{"formula": "ordered Ga0.5Al1.5O3", "sg": "R-3", "xc": "DFT-PBEsol", "bulk modulus K [GPa]": 187}